Computed values

We ran PBEsol+U+V on trigonal CoAs2O6 (space group P-31m) and found that its d character of the VBM (PBEsol+U+V) is 2 %, its mean Hubbard parameter U from linear-response calculations is 8.13 eV and its mean linear-response V (metal–ligand) is 1.05 eV.

We ran PBEsol+U+V on rhombohedral CaMnC2O6 (space group R-3) and found that its d character of the VBM (PBEsol+U+V) is 14 %, its mean Hubbard parameter U from linear-response calculations is 6.91 eV and its mean linear-response V (metal–ligand) is 1.03 eV.

We ran PBEsol+U+V on tetragonal MnLiO2 and found that its d character of the VBM (PBEsol+U+V) is 23 %, its mean Hubbard parameter U from linear-response calculations is 6.48 eV and its mean linear-response V (metal–ligand) is 0.86 eV.

When thortveitite-type Mn2P2O7 (space group C2/m) is calculated with PBEsol+U+V, the d character of the VBM (PBEsol+U+V) is 24 %, the mean Hubbard parameter U from linear-response calculations is 6.65 eV and the mean linear-response V (metal–ligand) is 1.01 eV.

When tetragonal MnB2O4 (space group I-4) is calculated with PBEsol+U+V, the d character of the VBM (PBEsol+U+V) is 27 %, the mean Hubbard parameter U from linear-response calculations is 6.11 eV and the mean linear-response V (metal–ligand) is 0.71 eV.

When CoS2O7 (space group C2) is calculated with PBEsol+U+V, the d character of the VBM (PBEsol+U+V) is 3 %, the mean Hubbard parameter U from linear-response calculations is 8.70 eV and the mean linear-response V (metal–ligand) is 1.39 eV.

We ran PBEsol+U+V on trigonal CoBaO2 (space group P3_121) and found that its d character of the VBM (PBEsol+U+V) is 23 %, its mean Hubbard parameter U from linear-response calculations is 7.57 eV and its mean linear-response V (metal–ligand) is 1.38 eV.

When triclinic ZrCoF6 (space group P-1) is calculated with PBEsol+U+V, the d character of the VBM (PBEsol+U+V) is 50 %, the mean Hubbard parameter U from linear-response calculations is 7.78 eV and the mean linear-response V (metal–ligand) is 1.24 eV.

We ran PBEsol+U+V on Li2AlCrO4 (space group C2/m) and found that its d character of the VBM (PBEsol+U+V) is 18 %, its mean Hubbard parameter U from linear-response calculations is 6.13 eV and its mean linear-response V (metal–ligand) is 0.84 eV.

When monoclinic Fe2P2O7 (space group C2/m) is calculated with PBEsol+U+V, the d character of the VBM (PBEsol+U+V) is 26 %, the mean Hubbard parameter U from linear-response calculations is 7.45 eV and the mean linear-response V (metal–ligand) is 1.03 eV.

We ran PBEsol+U+V on tetragonal CoBaF4 (space group I-42m) and found that its d character of the VBM (PBEsol+U+V) is 57 %, its mean Hubbard parameter U from linear-response calculations is 6.59 eV and its mean linear-response V (metal–ligand) is 1.89 eV.

When trigonal Fe2CaCl6 (space group P-31m) is calculated with PBEsol+U+V, the d character of the VBM (PBEsol+U+V) is 15 %, the mean Hubbard parameter U from linear-response calculations is 5.83 eV and the mean linear-response V (metal–ligand) is 0.10 eV.

When monoclinic AlFeLiF6 (space group C2) is calculated with PBEsol+U+V, the d character of the VBM (PBEsol+U+V) is 86 %, the mean Hubbard parameter U from linear-response calculations is 6.71 eV and the mean linear-response V (metal–ligand) is 1.18 eV.